Simulation summary

formula, space group, case, functional, remark, result
AlN(0001) with 75% NH2 and 25% NH3 on the top-layer Al sites, -, "Al atom (bonded to 2 C and Cl, and to N of the surface) of intact adsorbed AlMe2Cl, 1.00 nm⁻² coverage", r2SCAN on r2SCAN+rVV10 geometries, the slab has an unscreened polarization field, ground-state Bader charge of Al 2.32 e; Bader charge of Al with the core hole (hole charge included) 2.40 e; Bader electrons gained by the adsorbate upon core-hole creation (overestimates the charge transfer) 0.22
monoclinic zirconia, -, Fe_i defect, r2SCAN with HSE06 band edges, a lower state may be missing; less sure for a partly filled d or f shell; the host's gap may be too narrow, transition level ε(+3/+2) measured from the VBM 2.17 eV; transition level ε(+3/+2) measured down from the CBM 3.03 eV; transition level ε(+2/+1) measured from the VBM 3.29 eV; transition level ε(+2/+1) measured down from the CBM 1.91 eV; transition level ε(+1/0) measured from the VBM 4.09 eV; donor ionization energy (+1/0) 1.12 eV
Cu, Fm-3m, "under a constant hydrostatic tension of 2 GPa, in tension along [100], other stresses relaxed, stress and strain counted from the hydrostatic state", r2SCAN meta-GGA, past the first instability in r2SCAN, enthalpy change ΔH at a tensile strain of 37.5% 401.1 meV atom⁻¹; enthalpy change ΔH at a tensile strain of 40% 441.7 meV atom⁻¹; enthalpy change ΔH at a tensile strain of 42.5% 481.6 meV atom⁻¹
single Co atom adsorbed on the Mo(110) surface at a biaxial tensile strain of 3%, -, -, GGA-PBEsol, not checked against measurements; functionals disagree on its spin, activation energy for adatom hopping along the easiest direction 0.514 eV